First-principles data

Within r2SCAN, Ag3BaS2F in P-6m2 is found to have a formation energy of -1.32 eV per atom. CrSeCl in Pmmn was studied in r2SCAN+rVV10, where its formation energy equals -1.16 eV per atom. Pt4Sb3TeCl in Pm was studied in r2SCAN, where its formation energy equals -0.40 eV per atom. AgMnF3 in C2/m was studied in r2SCAN+U, where its formation energy equals -2.18 eV per atom. MnPb4 in P-3m1 was studied in r2SCAN, where its formation energy equals 0.12 eV per atom. Within r2SCAN, LiCuPt6O8 in Pmm2 (no spin) is found to have a formation energy of -0.67 eV per atom. Within r2SCAN, NaVO(PO4) in Cmme is found to have a formation energy of -2.52 eV per atom. Tl2SbF5 in Cmcm was studied in PBE, where its formation energy equals -2.09 eV per atom.